Crystal, Symmetry, Functional, Remark, ΔHf [eV/atom]
O3PtSr, "Cmcm, No. 63", GAM, -, -1.2
Ga4GeO4, "I-4, No. 82", GGA-PBEsol, -, -1.2
MgPb4Se4S, Immm, r²SCAN, -, -0.8
C2YZr, "P4/mmm, No. 123", r²SCAN+D3(BJ), -, -0.6
AuCuLu10, "I4/mmm, No. 139", r²SCAN, -, -0.2
Mg2Mn2Ti, "I4/mmm, No. 139", mBEEF, doubtful, 0.0
CaGeZn, "P63/mmc, No. 194", HSE, -, -0.6
AgCl6Cs2Ir, "Fm-3m, No. 225", MS2, doubtful: it includes the strain energy of another functional's geometry, -1.2
GaIn3N3Sb, "Pm, No. 6", GGA-PBEsol, -, 0.2
AsCdPSn, "I212121, No. 24", rMS-RPBEl, doubtful: it includes the strain energy of another functional's geometry, -0.1
ordered Cs0.8Li0.2I, "R-3m, No. 166", r²SCAN+SOC, doubtful: it includes the strain energy of another functional's geometry, -1.8
Ti8CuAgZn2, I4/mmm, r²SCAN, -, -0.1
Ag2CaSiTe4, I-42m, TM, doubtful: it includes the strain energy of another functional's geometry, -0.3
Ti2Zn, "P-62m, No. 189", PET-OMat-S (machine-learned potential), -, 0.0
Al3Ga4InSb8, "R3m, No. 160", SCAN+rVV10, doubtful: it includes the strain energy of another functional's geometry, -0.1
Au2InSb, "Pm, No. 6", r²SCAN+D3(BJ), doubtful: it includes the strain energy of another functional's geometry, -0.1
ordered Sn0.25Si0.75, "Cm, No. 8", optB88-vdW, doubtful: it includes the strain energy of another functional's geometry, 0.1
ordered TaTe1.25Se0.75, "Cm, No. 8", HSE06+D3(BJ), -, -0.6
Al2CaGa2LiZn4, "C222, No. 21", MACE-MPA-0 (machine-learned potential), -, -0.2
AuC2GaNb4, "P-6m2, No. 187", optB88-vdW, doubtful: it includes the strain energy of another functional's geometry, -0.5
BeCd4Se6Zn, "Cm, No. 8", MS0, -, -0.7
CuNi3Pt2, "C2/m, No. 12", r²SCAN, -, 0.0
ordered Cs0.25Rb0.75I2, "Cm, No. 8", r²SCAN, -, -1.3
Al2As2Ga3InP4, "Cm, No. 8", vdW-DF3-opt1, doubtful: it includes the strain energy of another functional's geometry, -0.4
Hf3N6Ti2Zr, "P-6m2, No. 187", GGA-PBEsol, -, -1.8
AsSbSnZn, "Cc, No. 9", HSE, -, -0.2
ordered Ga2Te2.5S0.5, "Cm, No. 8", WC, doubtful: it includes the strain energy of another functional's geometry, -0.3
LiNaTe, "P-62m, No. 189", N12, -, -0.8
GePbSi6, "Cm, No. 8", r²SCAN, -, 0.2
YTiP2, R-3m, LDA, -, -1.4
CsNS3, "R3m, No. 160", PET-MAD-S 1.6 (machine-learned potential), -, -0.1
Ag2Hf2ScY, "P-1, No. 2", HSE, -, -0.1